Simulation summary

Compound & Space group & Case & Method & Result \\
\hline
ScCoNiB2 & I-4m2 & - & HSE06 hybrid DFT & electronic density of states near the Fermi level (within about 0.2 eV) 0.245 states/eV per atom; VRH shear modulus G 160.1 GPa; Young's modulus (Voigt–Reuss–Hill average) 386.0 GPa; elastic tensor component C$_{11}$ 412.7 GPa; elastic tensor component C$_{12}$ 146.9 GPa; elastic tensor component C$_{13}$ 127.1 GPa \\
Hf3TiRh2 & P4mm & -2.25% biaxial strain in the (001) plane, other dimensions held & DFT (PBEsol) & electronic density of states near the Fermi level (within about 0.2 eV) 0.614 states/eV per atom; energy difference ΔE with respect to the unstrained lattice 21.68 meV atom⁻¹; average in-plane stress (tensile positive) -9.254 GPa \\
ScW5 & Cmmm & - & OFR2 & electronic density of states near the Fermi level (within about 0.2 eV) 0.643 states/eV per atom \\
CdAg & I41/amd & on the lattice of AuAg & DFT-LDA & electronic density of states near the Fermi level (within about 0.2 eV) 0.264 states/eV per atom; avg. Fermi velocity v$_F$ 13.93 10⁵ m/s \\
orthorhombic ditungsten nitride & Pmmn & - & HSEsol & electronic density of states near the Fermi level (within about 0.2 eV) 0.250 states/eV per atom \\
tetragonal MgMoZr$_2$ & P4/mmm & - & DFT (PBEsol) & electronic density of states near the Fermi level (within about 0.2 eV) 0.934 states/eV per atom; avg. Fermi velocity v$_F$ 3.293 10⁵ m/s; direction-averaged Drude plasma frequency 4.286 eV; in-plane Drude plasma frequency 4.458 eV; ω$_p$ ∥ c 3.921 eV; direction-averaged ρλ 11.53 10⁻¹⁶ Ω m² \\
tetragonal MoHfZr & I4mm & - & r2SCAN-L & electronic density of states near the Fermi level (within about 0.2 eV) 1.499 states/eV per atom; avg. Fermi velocity v$_F$ 3.021 10⁵ m/s \\
orthorhombic BiBa$_2$Sb$_2$ & Immm & - & optB88-vdW & electronic density of states near the Fermi level (within about 0.2 eV) 0.464 states/eV per atom \\
monoclinic Cu$_3$Ag$_2$Ir & P2/m & - & PBEsol+SOC & electronic density of states near the Fermi level (within about 0.2 eV) 0.535 states/eV per atom \\
Lu3As2Bi & P-3m1 & - & DFT (PBEsol) & electronic density of states near the Fermi level (within about 0.2 eV) 0.253 states/eV per atom; VRH shear modulus G 46.07 GPa; Young's modulus (Voigt–Reuss–Hill average) 115.4 GPa; elastic tensor component C$_{11}$ 131.4 GPa; elastic tensor component C$_{12}$ 38.78 GPa; elastic tensor component C$_{13}$ 59.13 GPa \\
rhombohedral Ga$_4$HgP$_4$Te & R3m & biaxially strained by -3.6% in the (0001) plane, cell otherwise fixed & r2SCAN+rVV10 & electronic density of states near the Fermi level (within about 0.2 eV) 0.115 states/eV per atom; energy difference ΔE with respect to the unstrained lattice 34.91 meV atom⁻¹; average in-plane stress (tensile positive) -7.419 GPa \\
MgHfZn & P4/nmm & - & HSE06 hybrid DFT & electronic density of states near the Fermi level (within about 0.2 eV) 0.460 states/eV per atom; VRH shear modulus G 45.38 GPa; Young's modulus (Voigt–Reuss–Hill average) 111.3 GPa; elastic tensor component C$_{11}$ 120.7 GPa; elastic tensor component C$_{12}$ 29.10 GPa; elastic tensor component C$_{13}$ 56.55 GPa \\
hexagonal ordered BaZnSi$_{0.5}$Sn$_{0.5}$ & P-6m2 & - & vdW-DF & electronic density of states near the Fermi level (within about 0.2 eV) 0.210 states/eV per atom; VRH shear modulus G 25.23 GPa; Young's modulus (Voigt–Reuss–Hill average) 61.15 GPa; elastic tensor component C$_{11}$ 75.14 GPa; elastic tensor component C$_{12}$ 16.46 GPa; elastic tensor component C$_{13}$ 20.48 GPa \\
orthorhombic AuPtRhZr & Pmmm & - & HSE06 hybrid DFT & electronic density of states near the Fermi level (within about 0.2 eV) 0.083 states/eV per atom \\
tetragonal AlMoNbTi & P4mm & - & DFT (PBEsol) & electronic density of states near the Fermi level (within about 0.2 eV) 0.484 states/eV per atom; avg. Fermi velocity v$_F$ 3.043 10⁵ m/s; VRH shear modulus G 75.54 GPa; Young's modulus (Voigt–Reuss–Hill average) 196.4 GPa; elastic tensor component C$_{11}$ 275.5 GPa; elastic tensor component C$_{12}$ 115.0 GPa \\
MoW2AlN4 & P3m1 & - & HSE06 hybrid DFT & electronic density of states near the Fermi level (within about 0.2 eV) 0.413 states/eV per atom \\